First-principles data

- SrPo (space group Fm-3m): derived from the RPA on a second structure type (on r2SCAN's orbitals) abs(ΔE_RPA) relative to the zincblende (ZB) phase 356 meV/atom